## BaSnSrTe3 [C2/m]
DFT (PBEsol) results
bulk modulus B: 35 GPa